As₆La₅Lu in C2/m
functional: r2SCAN meta-GGA
average distance from the Lu site to its 6 nearest neighbors: 2.970 Å

K3LuH2F4 in C2/m
functional: HSE06 hybrid DFT
average distance from the Lu site to its 6 nearest neighbors: 2.135 Å